monoclinic Ag11Sr3 [#12], K_{Sr} (16-fold site), site fraction 1/6; HSE06 hybrid DFT; density of electronic states g(E) within roughly 0.4 eV on either side of the Fermi level: 0.292 states/eV per atom
Ti2CoIn [C2/m], (100) surface, 18.5 Å film; r2SCAN meta-GGA; surface formation energy: 1.72 J m⁻²
orthorhombic ordered Cd0.8Hg0.2S0.8Te0.2 (100) [#44], slab thickness = 8.5 Å; PET-OMat-S+D3(BJ) (machine-learned potential); surface formation energy: 0.44 J m⁻²
Rh8W, (110) film, around 11 Å thick, {100} surface in the parent cubic setting; SG4; density of electronic states g(E) within roughly 0.2 eV on either side of the Fermi level: 1.203 states/eV per atom